We ran RPBE//r2SCAN+rVV10 on gaseous AlF2(OCH3) (remark: only r2SCAN+rVV10 has a lab check's verdict) and found that its dimerisation energy per dimer, negative if bound is -2.47 eV.